Simulation summary

Within transition-state theory on rev-vdW-DF2//r2SCAN+rVV10, GaCl3 adsorbed on a full inhibitor layer of aniline (bound by aniline + OH* → C6H6N* + H2O; 4.2 per nm²) on amorphous HfO₂ with 6.7 OH per 100 Å² of surface (A = 1.19 nm² per cell) (remark: not checked against measurements; one patch of a glass that a learned potential made; with estimated vibrations) is found to have an activation energy for molecular desorption from the Arrhenius equation at 250 °C of 0.90 eV, a log10 of the rate constant for non-dissociative desorption in s⁻¹ at 150 °C of 7.4, a log10 of the rate constant for non-dissociative desorption in s⁻¹ at 250 °C of 9.5 and a log10 of the rate constant for non-dissociative desorption in s⁻¹ at 350 °C of 10.9.
Within transition-state theory on r2SCAN+rVV10, dicarbonyl(cyclopentadienyl)cobalt adsorbed on a full inhibitor layer of (dimethylamino)trimethylsilane (bound by SiMe3(NMe2) + H* → SiC3H9* + C2H7N; 2.8 per nm²), less one molecule per cell, on amorphous SiO₂ with 4.1 OH per 100 Å² of surface (A = 1.45 nm² per cell) (remark: not checked against measurements; one patch of a glass that a learned potential made; the slab has a lower form; with estimated vibrations) is found to have an activation energy for molecular desorption from the Arrhenius equation at 250 °C of 0.53 eV, a log10 of the pre-exponential factor for molecular desorption in s⁻¹ at 250 °C of 17.2, a log10 of the rate constant for non-dissociative desorption in s⁻¹ at 150 °C of 10.9, a log10 of the rate constant for non-dissociative desorption in s⁻¹ at 250 °C of 12.1 and a log10 of the rate constant for non-dissociative desorption in s⁻¹ at 350 °C of 12.9.
Within transition-state theory on optB88-vdW//r2SCAN+rVV10, H2 adsorbed on a full inhibitor layer of butyl(dimethylamino)dimethylsilane (bound by SiMe2(nBu)(NMe2) → SiC8H20N* + ½ H2; 2.0 per nm²) on bare W(110) surface (A = 1.48 nm² per cell) (remark: r2SCAN+rVV10 missed its lab check on layers' densities and losses) is found to have an activation energy for molecular desorption from the Arrhenius equation at 250 °C of 0.03 eV, a log10 of the rate constant for non-dissociative desorption in s⁻¹ at 150 °C of 10.7, a log10 of the rate constant for non-dissociative desorption in s⁻¹ at 250 °C of 10.8, a log10 of the rate constant for non-dissociative desorption in s⁻¹ at 350 °C of 10.8 and a log10 of the rate constant for non-dissociative desorption in s⁻¹ at 450 °C of 10.8.